Simulation summary

Q: What does GW (G0W0@r2SCAN) give for C substituting for N (C$_{N}$) in PNO (space group P3$_2$) (11.1% C substitution)?
A: The theoretical largest gap near E$_F$ is 3.813 eV and the theoretical energy of the lowest unoccupied state relative to the highest occupied state is 3.024 eV.